Crystal	Symmetry	Case	Functional	Result
cubic Cd2Y	Fd-3m, no. 227	-	DFT (PBEsol)	average DOS within approximately ±0.2 eV of the Fermi level 1.029 states/eV per atom; direction-averaged Drude plasma frequency 3.742 eV; direction-averaged resistivity scaling figure of merit (ρ_0λ) 14.25 10⁻¹⁶ Ω m²; G_VRH 39.96 GPa; Hill Young's modulus E_H 101.6 GPa; elastic modulus C11 119.2 GPa
cubic tricopper silicide	Pm-3m, no. 221	-	DFT (PBEsol)	average DOS within approximately ±0.2 eV of the Fermi level 0.288 states/eV per atom; average Fermi velocity 9.669 10⁵ m/s
orthorhombic BaIn2	Imma, no. 74	-	WC	average DOS within approximately ±0.2 eV of the Fermi level 0.224 states/eV per atom
cubic BaMoO3	-	+1% [001] uniaxial strain, lateral dimensions fixed	LDA (VWN)	average DOS within approximately ±0.2 eV of the Fermi level 0.386 states/eV per atom